First-principles data

At the r2SCAN+rVV10 level, trigonal Cs3RbHg2Cl8 [P-3m1] shows a mean Bader charge (Cs) of 0.89 e, a mean Bader charge (Rb) of 0.84 e, a mean Bader charge (Hg) of 0.88 e and a mean Bader charge (Cl) of -0.66 e. According to r²SCAN, ScHf7 [Immm] has a mean Bader charge (Sc) of 1.35 e and a mean Bader charge (Hf) of -0.19 e. At the r2SCAN+rVV10 level, triclinic C24H32N8O6S2 [P-1] shows a mean Bader charge (C) of 0.19 e, a mean Bader charge (H) of 0.18 e, a mean Bader charge (O) of -1.21 e, a mean Bader charge (N) of -1.16 e and a mean Bader charge (S) of 3.17 e. According to r²SCAN, TiCrRhAl [F-43m] has a mean Bader charge (Ti) of 1.30 e, a mean Bader charge (Cr) of -0.12 e, a mean Bader charge (Rh) of -2.53 e and a mean Bader charge (Al) of 1.35 e. At the r2SCAN+rVV10 level, Cs2TiTe2Se [P-1] shows a mean Bader charge (Cs) of 0.79 e, a mean Bader charge (Ti) of 1.57 e, a mean Bader charge (Te) of -1.03 e and a mean Bader charge (Se) of -1.08 e. According to r2SCAN+rVV10, tetragonal CaLa4Se5 [I4/m] has a mean Bader charge (Ca) of 1.45 e, a mean Bader charge (La) of 1.55 e and a mean Bader charge (Se) of -1.53 e. At the r2SCAN+U level, orthorhombic BaCoO2Cl [Cmcm] shows a mean Bader charge (Ba) of 1.64 e, a mean Bader charge (Co) of 1.45 e, a mean Bader charge (O) of -1.13 e and a mean Bader charge (Cl) of -0.83 e. At the r²SCAN level, orthorhombic LaPdAl2 [Cmcm] shows a mean Bader charge (La) of 1.48 e, a mean Bader charge (Pd) of -2.64 e and a mean Bader charge (Al) of 0.58 e. At the r2SCAN+U level, monoclinic Np2O2Cl4F [C2/m] shows a mean Bader charge (Np) of 2.63 e, a mean Bader charge (O) of -1.02 e, a mean Bader charge (Cl) of -0.62 e and a mean Bader charge (F) of -0.74 e. At the r2SCAN+rVV10 level, C7H4N2F2 [P-1] shows a mean Bader charge (C) of 0.48 e, a mean Bader charge (H) of 0.14 e, a mean Bader charge (N) of -1.27 e and a mean Bader charge (F) of -0.68 e. At the r²SCAN level, orthorhombic Cr3RuIr4 [Pmma] shows a mean Bader charge (Cr) of 0.97 e, a mean Bader charge (Ru) of 0.07 e and a mean Bader charge (Ir) of -0.75 e. According to r²SCAN, rhombohedral Na3Tm3ZrS8 [R-3m] has a mean Bader charge (Na) of 0.87 e, a mean Bader charge (Tm) of 1.98 e, a mean Bader charge (Zr) of 2.24 e and a mean Bader charge (S) of -1.35 e. According to r²SCAN, orthorhombic In(SH)S [Pmn2_1] has a mean Bader charge (In) of 1.46 e, a mean Bader charge (H) of 0.12 e and a mean Bader charge (S) of -0.79 e. According to r²SCAN, orthorhombic TaPtB [Cmcm] has a mean Bader charge (Ta) of 1.65 e, a mean Bader charge (Pt) of -0.84 e and a mean Bader charge (B) of -0.81 e. According to r²SCAN, Co3Al2Si [P4/mmm] has a mean Bader charge (Co) of -1.51 e, a mean Bader charge (Al) of 2.05 e and a mean Bader charge (Si) of 0.42 e. At the r²SCAN level, α-LiErO2 shows a mean Bader charge (Li) of 0.91 e, a mean Bader charge (Er) of 2.13 e and a mean Bader charge (O) of -1.52 e.